Computed values

At the HSE06 on r²SCAN geometries level, an In atom (bonded to 4 O and 1 H; to 4 O without the defect; 1.96 Å from the defect) at interstitial H (charge -1; as H on metal; nearest metals Zn at 1.7 Å, In at 2.0 Å, Zn at 3.0 Å, In at 3.0 Å and Zn at 3.5 Å) in amorphous oxide with a metal composition of In:Ga:Zn = 2:1:3 (remark: such values missed their lab check, which had only other elements; a learned potential made the glass; usually not the lowest form at this charge) shows a C_Q (e²qQ/h) of ¹¹⁵In of -179 MHz.
According to r²SCAN ΔSCF on r²SCAN+rVV10 geometries, a C atom (bonded to 3 H and C) of intact adsorbed BuOH on dried amorphous SiO2, with strained, exposed Si and 1.4 free OH per nm² (coverage 0.69 per nm²) (remark: not checked against measurements; one small patch, and a learned potential made the glass; the surface is metastable, as it has a lower form) has a core-level C 1s binding-energy shift (relative to C bonded to 3 H and C in gaseous BuOH) of 0.12 eV, an initial-state part of the C 1s shift (relative to C bonded to 3 H and C in gaseous BuOH) of 0.92 eV and a final-state (screening) part of the C 1s shift (relative to C bonded to 3 H and C in gaseous BuOH) of -0.80 eV.
According to GGA-PBEsol, the 8-formula-unit BaZrO3 perovskite supercell with 4 Ca substituted for Ba (one quasi-random cell, stress-free, space group Pm, pseudocubic axes a ≤ b ≤ c) (remark: the same calculation in PBEsol on the r2SCAN+rVV10 structure missed its lab check) has an ε_∞ along a of 4.84, an optical dielectric constant along the b axis of 4.80 and a c-axis electronic dielectric constant of 4.84.
According to HSE06 hybrid DFT, the C_Si-F_C complex in 4H-SiC (in its lowest form at each charge) (remark: not checked against measurements) has a ΔE^f (q = 0, hydrostatic, ΔV/V_0 = -1.5%) of -62 meV, a ΔE^f (q = 0, hydrostatic, ΔV/V_0 = +1.5%) of 52 meV, a strain-induced shift in formation energy under -2% in-plane biaxial strain on (001), charge state q = 0 of -421 meV, a strain-induced shift in formation energy under +2% in-plane biaxial strain on (001), charge state q = 0 of 239 meV, a formation energy at -1% strain under [100] uniaxial stress relative to the unstrained crystal, charge state 0, energetically most favourable orientation of -266 meV and a formation energy at +1% strain under [100] uniaxial stress relative to the unstrained crystal, charge state 0, energetically most favourable orientation of -38 meV.
According to r²SCAN on HSE06 geometries, Au on Si's site in β-Si3N4 (space group P63/m) (charge +1, spin 1, about C1 symmetry, nucleus: N with 2 Si at 1.69 to 1.70 Å and 1 Au at 2.14 Å, 3.14 Å from the atom with the most spin) (remark: in a test radical the isotropic part was over 25% off the all-electron value) has an a_iso(¹⁴N) of 25.2 MHz and a nitrogen-14 anisotropic hyperfine parameter (A∥ − a)/2 of 8.62 MHz.
At the rev-vdW-DF2 level, substitutional Pt at the Mo site 4.1 Å below the Si-terminated Mo3Si(110) surface shows a height h of Pt above the top atoms of the bare surface of -4.11 angstrom, an off-center displacement of Pt of 0.09 angstrom, a shortest d(Pt–Mo) of 2.55 angstrom, a shortest d(Pt–Si) of 2.71 angstrom, a net charge on platinum (Bader partitioning) of -1.05 e and a maximum host-atom displacement of 0.13 angstrom.
According to r2SCAN meta-GGA, an O atom (bonded to 1 In and 2 Ga; 2.98 Å from the defect) at interstitial H (charge -1; as H on metal; nearest metals Ga at 1.5 Å, Ga at 2.2 Å, Ga at 2.8 Å, Ga at 3.1 Å and Ga at 3.7 Å) in amorphous In-Ga oxide (In:Ga = 1:2) (remark: not checked against measurements; a learned potential made the glass; usually not the lowest form at this charge; includes a lasting rearrangement of the glass; without the cell's charged background, about 0.2 eV higher per unit of positive charge; with the core hole its sign may differ) has an initial-state O 1s binding energy relative to the average for oxygen in the defect-free film of -0.07 eV and an initial-state oxygen 1s core-electron binding energy minus that of the same atom without the defect of -0.06 eV.
According to r2SCAN meta-GGA, Zr migration by the vacancy mechanism in zinc-blende GaAs (space group F-43m) (path: the lowest for long-range travel, on Ga's site, paired with a vacancy of Ga, charge -2) has an activation energy for migration of 2.04 eV.
At the r²SCAN+rVV10 level, a substrate-free HfO2 film with a thickness of 8 cation layers, cut parallel to the (001) plane of the polar Pca21 crystal (polar axis c, 1×2 cell, with 1 × (O²⁻ added on the positive face and O²⁻ taken off on the negative face) per 52 Å² cell) (remark: not checked against measurements) shows a relaxation of the metal-layer spacing d_7,8 compared with the bulk crystal (first layer on the positive side of the polarization) of -1.5 %.
At the LDA on r²SCAN+rVV10 geometries level, a free-standing ZrO2 slab (parent phase: monoclinic P21/c, orientation: (011), cation layers: 8) (with 3 H2O taken up on each face per 38 Å² cell) (remark: not checked against measurements; sensitive to the arrangement of H) shows an unsigned vacuum potential jump ΔV_vac between opposite faces of 0.00 eV.
According to scalar-relativistic r²SCAN, a free pair of neutral arsenic and rhodium atoms (lowest electronic state found, the interaction energy over the bare nuclei's repulsion) (remark: not checked against measurements) has a screening function φ(0.3 Å) of 0.130, a screening function φ(0.35 Å) of 0.101, a screening function φ(0.4 Å) of 0.0805, a screening function φ(0.45 Å) of 0.0655, a screening function φ(0.5 Å) of 0.0519 and a screening function φ(0.6 Å) of 0.0331.
At the PBEsol on r²SCAN geometries level, V_Ir in a-Ir45Ta55 (mean over sites) (remark: not checked against measurements; a learned potential made the glass; only 2 sites gave a value; sites were chosen for an easy hop of the host's atom) shows an E_m (adjacent Ir atom into the vacancy) of 1.14 eV.
According to ωB97M-V//ωB97X-D3(BJ), gaseous HfF4(NH3) (name: amminetetrafluorohafnium) (remark: not checked against measurements; the ion is at best metastable) has a vertical detachment energy of the anion (weakly bound fragments) of 2.34 eV.
According to ωB97M-V//ωB97X-D3(BJ), the loss of one Pd atom from Pd(OAc) to give OAc in the gas phase (remark: not checked against measurements) has a D_0 of 2.80 eV.
At the r²SCAN+rVV10 level, the reaction B2H6(g) → BH3* + BH3(g) (dissociative adsorption; one BH3 stays on the Ge rest atom) at an adatom and the nearest rest atom (bare Ge and bare Ge) on 2×2 adatom structure of clean Ge(111) (1.66 nm² cell) (remark: the saddle covers only part of the step) shows a difference in zero-point energy between the transition state and the adsorbed state of -0.07 eV and a change in the transition-state energy on including ZPE, versus separated reactants of -0.04 eV.
According to r2SCAN meta-GGA, YRuGa3 (space group Pm-3m) (r2SCAN structure) has an average carrier speed at the Fermi level of 5.06 ×10⁵ m/s.